{"compound": "rhombohedral Sr3YScO6", "space_group": "R-3c, rhombohedral", "method": "r²SCAN", "decomposition energy (negative if stable) [meV per atom]": 29}